r2SCAN meta-GGA run on alpha-B2O3 (P3121) finished: mass per unit volume = 2.52 g/cc, energy above the lowest-energy combination of other phases = -1553 meV/atom, cohesive energy Ec = 6.72 eV/atom; vs experiment: density 2.56 g/cm³ (B2O3-I (hexagonal)), cohesive energy 6.4718 eV per atom (hexagonal, 0 K)
revTPSS run on CoRuSc (Imma) finished: mass per unit volume = 7.79 g/cc, total density of states (TDOS) at EF = 0.64 per eV per atom
r2SCAN meta-GGA run on O₅UW (Pcca) finished: mass per unit volume = 8.41 g/cc, energy above the lowest-energy combination of other phases = 4 meV/atom, cohesive energy Ec = 6.85 eV/atom
r2SCAN meta-GGA run on In₂O₅Sn (I4₁/amd) finished: mass per unit volume = 5.83 g/cc, energy above the lowest-energy combination of other phases = 198 meV/atom, cohesive energy Ec = 4.41 eV/atom
DFT (PBEsol) run on 1T-Se₂Ti finished: mass per unit volume = 5.49 g/cc, energy above the lowest-energy combination of other phases = -24 meV/atom, total density of states (TDOS) at EF = 0.33 per eV per atom; vs experiment: density 5.26 g/cm³ (hexagonal)
r²SCAN+rVV10 run on Cd₂Sb₂Sr (P3̄m1) finished: mass per unit volume = 6.11 g/cc, energy above the lowest-energy combination of other phases = -60 meV/atom, cohesive energy Ec = 2.68 eV/atom
r2SCAN meta-GGA run on Ni₇PdSn₈ (P1̄) finished: mass per unit volume = 8.75 g/cc, energy above the lowest-energy combination of other phases = 10 meV/atom, cohesive energy Ec = 4.16 eV/atom, total density of states (TDOS) at EF = 0.46 per eV per atom
r²SCAN+rVV10 run on S₂Sb₃Te₂ (C2/m) finished: mass per unit volume = 5.52 g/cc, energy above the lowest-energy combination of other phases = 119 meV/atom, cohesive energy Ec = 2.89 eV/atom, total density of states (TDOS) at EF = 0.24 per eV per atom
r2SCAN meta-GGA run on GeLi₂O₃ (Cmc2₁) finished: mass per unit volume = 3.53 g/cc, energy above the lowest-energy combination of other phases = 5 meV/atom, cohesive energy Ec = 4.72 eV/atom; vs experiment: density 3.53 g/cm³ (orthorhombic)
r²SCAN+rVV10 run on Y5AlTe4 (I4/m) finished: mass per unit volume = 5.65 g/cc, energy above the lowest-energy combination of other phases = 13 meV/atom, cohesive energy Ec = 4.91 eV/atom, total density of states (TDOS) at EF = 0.36 per eV per atom
r²SCAN+U run on Ba₃Fe₂O₅ (Immm) finished: mass per unit volume = 5.95 g/cc, energy above the lowest-energy combination of other phases = 27 meV/atom
r²SCAN+rVV10 run on Nb₄Sb₂Si (I4/mcm) finished: mass per unit volume = 8.03 g/cc, energy above the lowest-energy combination of other phases = -23 meV/atom, cohesive energy Ec = 5.90 eV/atom, total density of states (TDOS) at EF = 0.59 per eV per atom
r2SCAN meta-GGA run on InScTm (P6₃/mmc) finished: mass per unit volume = 7.33 g/cc, energy above the lowest-energy combination of other phases = -1 meV/atom, total density of states (TDOS) at EF = 0.92 per eV per atom
r²SCAN+rVV10 run on Ag₆Cl₁₂Mn (R3̄) finished: mass per unit volume = 4.42 g/cc, energy above the lowest-energy combination of other phases = 17 meV/atom, cohesive energy Ec = 2.78 eV/atom, total density of states (TDOS) at EF = 0.33 per eV per atom
r2SCAN meta-GGA run on Al₄Co₂Mn (I4/mmm) finished: mass per unit volume = 5.28 g/cc, energy above the lowest-energy combination of other phases = 27 meV/atom, cohesive energy Ec = 4.27 eV/atom, total density of states (TDOS) at EF = 0.28 per eV per atom
r2SCAN meta-GGA run on AsMgPSn (Cc) finished: mass per unit volume = 3.93 g/cc, energy above the lowest-energy combination of other phases = 2 meV/atom, cohesive energy Ec = 3.22 eV/atom
r2SCAN meta-GGA run on CsMgH3 (R-3m) finished: mass per unit volume = 3.20 g/cc, energy above the lowest-energy combination of other phases = -1 meV/atom, cohesive energy Ec = 2.21 eV/atom
r2SCAN meta-GGA run on N₄Sc₂Zr₃ (C2/m) finished: mass per unit volume = 5.87 g/cc, energy above the lowest-energy combination of other phases = 58 meV/atom, cohesive energy Ec = 6.74 eV/atom, total density of states (TDOS) at EF = 0.31 per eV per atom
r2SCAN meta-GGA run on P₄Pd (P2₁/c) finished: mass per unit volume = 4.50 g/cc, cohesive energy Ec = 3.78 eV/atom, total density of states (TDOS) at EF = 0.47 per eV per atom
r2SCAN meta-GGA run on MoZn₅Zr₆ (Cmmm) finished: mass per unit volume = 7.27 g/cc, energy above the lowest-energy combination of other phases = -1 meV/atom, cohesive energy Ec = 4.21 eV/atom, total density of states (TDOS) at EF = 0.66 per eV per atom
r2SCAN meta-GGA run on orthorhombic Ni₃Sb finished: mass per unit volume = 9.87 g/cc, energy above the lowest-energy combination of other phases = 27 meV/atom, cohesive energy Ec = 4.23 eV/atom, total density of states (TDOS) at EF = 0.70 per eV per atom
r²SCAN+U+rVV10 run on Ag2CuCoO4 (P2/m), no spin finished: mass per unit volume = 7.42 g/cc, total density of states (TDOS) at EF = 0.374 per eV per atom
r2SCAN meta-GGA run on Ca₂CuNi₂ (Immm) finished: mass per unit volume = 4.76 g/cc, energy above the lowest-energy combination of other phases = 12 meV/atom, cohesive energy Ec = 3.58 eV/atom, total density of states (TDOS) at EF = 0.45 per eV per atom
r2SCAN meta-GGA run on Al₃Ba₃N₅ (P1̄) finished: mass per unit volume = 5.25 g/cc, energy above the lowest-energy combination of other phases = 42 meV/atom, cohesive energy Ec = 4.89 eV/atom
r2SCAN meta-GGA run on K₂Mg₂O₇Si₂ (P3̄1m) finished: mass per unit volume = 3.33 g/cc, energy above the lowest-energy combination of other phases = 12 meV/atom, cohesive energy Ec = 5.46 eV/atom
r²SCAN+rVV10 run on Bi₂Ga₂Se₅ (P3̄m1) finished: mass per unit volume = 6.99 g/cc, energy above the lowest-energy combination of other phases = 172 meV/atom, cohesive energy Ec = 3.14 eV/atom, total density of states (TDOS) at EF = 0.12 per eV per atom
r2SCAN meta-GGA run on Co₈Ge (I4/mmm) finished: mass per unit volume = 9.00 g/cc, energy above the lowest-energy combination of other phases = 48 meV/atom, cohesive energy Ec = 4.61 eV/atom, total density of states (TDOS) at EF = 0.63 per eV per atom
r2SCAN meta-GGA run on Ge₇Ho₂Ni₁₂ (P6̄) finished: mass per unit volume = 9.10 g/cc, energy above the lowest-energy combination of other phases = 9 meV/atom, total density of states (TDOS) at EF = 0.44 per eV per atom
DFT (PBEsol) run on C₂NbZr (R3̄m) finished: mass per unit volume = 7.33 g/cc, energy above the lowest-energy combination of other phases = -3 meV/atom, total density of states (TDOS) at EF = 0.31 per eV per atom
r²SCAN+rVV10 run on Ba₂O₇Ta₂ (Cmcm) finished: mass per unit volume = 7.77 g/cc, energy above the lowest-energy combination of other phases = 20 meV/atom, cohesive energy Ec = 7.08 eV/atom
r2SCAN meta-GGA run on GaSSc₃ (Cmcm) finished: mass per unit volume = 3.91 g/cc, energy above the lowest-energy combination of other phases = 16 meV/atom, cohesive energy Ec = 4.73 eV/atom, total density of states (TDOS) at EF = 0.68 per eV per atom
r2SCAN meta-GGA run on gamma''-NbNi₃ (I4/mmm) finished: mass per unit volume = 9.27 g/cc, energy above the lowest-energy combination of other phases = 8 meV/atom, cohesive energy Ec = 5.35 eV/atom, total density of states (TDOS) at EF = 0.38 per eV per atom